Crystal & Space group & System & Method & Remark & Result \\
\hline
wurtzite ZnO & P63mc & Si on Zn's site next to a vacancy of Zn, charge +1, spin 1/2, about C1 symmetry, nucleus: Zn with 4 O at 1.94 to 2.00 Å, 2.0 Å from the atom with the most spin, the lower in isotropic coupling's size of 2 such & DD-PBE0 on HSE06 geometries & - & ⁶⁷Zn electric quadrupole coupling e²qQ/h 17.4 MHz; local spin population from Voronoi analysis 0.005 electrons \\
IGZO (InGaZnO$_{4}$) & P2/m, No. 10 & vacancy on the indium sublattice, Ga and Zn ordered in rows, charge 0, spin 1/2, on the In site with 6 O at a mean 2.19 Å, about C1 symmetry, nucleus: Zn with 5 O at 1.92 to 2.22 Å, 2.99 Å from the atom with the most spin & DFT-HSE06 & the state is in doubt & ⁶⁷Zn electric quadrupole coupling e²qQ/h 23.5 MHz; EFG asymmetry (V$_{xx}$ − V$_{yy}$)/V$_{zz}$ 0.19; local spin population from Voronoi analysis 0.001 electrons; spin-up minus spin-down s occupation in the atom's PAW sphere -0.001 electrons; spin-up minus spin-down p occupation in the atom's PAW sphere -0.001 electrons; d-projected spin magnetization within the atom's PAW sphere 0.003 electrons \\